DFT results

DFT (PBEsol) gives Fr2CdTe2 [Ibam] (remark: without LO-TO splitting) a top zone-centre optical mode of 154 1/cm.
HSE06 hybrid DFT gives cubic V3Pb [Pm-3n, No. 223] (in the V3Pt lattice) (remark: without LO-TO splitting) a top zone-centre optical mode of 317 1/cm.